DFT results

* BeTe in F-43m, Pt substituting for Be, 1 in 16: GGA-PBEsol (remark: doubtful) substitution energy 1.9 eV
* LiNO3 in C2/c, #15, point defect F_{O}, site fraction 1/18: LDA (remark: doubtful: it includes the strain energy of another functional's geometry) substitution energy 0.3 eV
* strontium lead fluoride (Sr5Pb3F) in Fmmm, #69, point defect As_{Pb} (9-fold site), site fraction 1/12: r2SCAN+SOC (remark: doubtful: it includes the strain energy of another functional's geometry) substitution energy -1.2 eV
* AuSb4Te7 in P-3m1, #164, point defect Sn_{Sb} (site 2 of 2), site fraction 1/12: HSE06+D3(BJ) substitution energy -0.3 eV
* ferroelectric LiNbO3 in R3c, #161, point defect Se_{Li}, site fraction 1/8: HSE (remark: doubtful: it includes the strain energy of another functional's geometry) substitution energy 8.1 eV
* La-Ir-In compound La3Ir8In in Cm, #8, point defect Au_{Ir} (site 2 of 4), site fraction 1/24: r2SCAN+SOC (remark: doubtful: it includes the strain energy of another functional's geometry) substitution energy -0.3 eV
* B11 TiAg in P4/nmm, #129, point defect Hf_{Ti}, site fraction 1/16: HSE substitution energy 0.1 eV
* γ-Ti3O5, point defect Si_{O} (site 1 of 3), site fraction 1/20: SevenNet-0 (machine-learned potential) substitution energy 7.8 eV
* Nb2SSe3 in P-6m2, Ta substituting for Nb (site 1 of 3), 1 in 12: GAM (remark: doubtful: it includes the strain energy of another functional's geometry) substitution energy 0.1 eV
* niobium platinum silicide (Nb2PtSi2) in P4/mbm, #127, point defect Au_{Pt}, site fraction 1/6: optPBE-vdW (remark: doubtful: it includes the strain energy of another functional's geometry) substitution energy 1.6 eV
* Li2O in Fm-3m, Mn substituting for Li, 1 in 32: r²SCAN substitution energy 4.5 eV
* Y3Pd2 in R-3, Sc substituting for Y (10-fold site), 1 in 18: r2SCAN+SOC (remark: doubtful: it includes the strain energy of another functional's geometry) substitution energy 0.1 eV
* Cu-Al compound Cu2Al3 in P-3m1, #164, point defect Rh_{Cu}, site fraction 1/18: AM05 (remark: doubtful: it includes the strain energy of another functional's geometry) substitution energy -2.5 eV
* magnesium cadmium indium oxide (MgCdIn4O8) in C2/m, #12, point defect Ti_{In} (6-fold site), site fraction 1/8: MACE-MPA-0 (machine-learned potential) substitution energy -3.7 eV
* Rh-Cu-Al compound RhCu2Al3 in P4/mmm, #123, point defect Ge_{Al} (next to 6 Al, 4 Cu and 4 Rh), site fraction 1/12: r2SCAN+SOC substitution energy 1.7 eV
* Ca2TeF2 in I4/mmm, #139, point defect Ag_{Ca}, site fraction 1/10: vdW-DF-cx (remark: doubtful: it includes the strain energy of another functional's geometry) substitution energy 4.6 eV
* SnSb2Te4 in R-3m, #166, point defect Sc_{Sb}, site fraction 1/8: rMS-RPBEl (remark: doubtful: it includes the strain energy of another functional's geometry) substitution energy -2.8 eV
* BeGePAs in Cc, Si substituting for P, 1 in 8: HSE (remark: doubtful: it includes the strain energy of another functional's geometry) substitution energy 2.0 eV
* Sc4ZnC2Bi in P-6m2, Lu substituting for Sc (site 2 of 2), 1 in 16: PET-MAD-S 1.6 (machine-learned potential) substitution energy -0.1 eV
* Cd6SSe3Te2 in Pm, Sb substituting for Te (site 1 of 2), 1 in 8: HSE substitution energy 1.9 eV
* Ru-Rh-Co-Al compound RuRhCoAl3 in P3m1, #156, point defect Si_{Al} (next to 6 Al, 3 Co, 2 Rh and 3 Ru), site fraction 1/18: GGA-PBEsol substitution energy -0.2 eV
* magnesium aluminum boride (MgAlB4) in P6/mmm, #191, point defect In_{Mg}, site fraction 1/4: r²SCAN (remark: doubtful) substitution energy 2.6 eV
* Hf-Zr-In compound HfZr5In6 in Immm, #71, point defect Ta_{Zr} (site 3 of 3), site fraction 1/15: HSE (remark: doubtful: it includes the strain energy of another functional's geometry) substitution energy 1.1 eV
* zirconium tin sulfide (ZrSnS4) in Pmn21, #31, point defect Mo_{Sn}, site fraction 1/4: SCAN+rVV10 substitution energy -0.3 eV